Computed values

CuFeBi (No. 129)
functional: LDA
remark: doubtful
magnetocrystalline anisotropy (positive for an easy axis): -0.387 meV/atom
magnetocrystalline anisotropy per volume (positive for an easy axis): -3.837 MJ/m³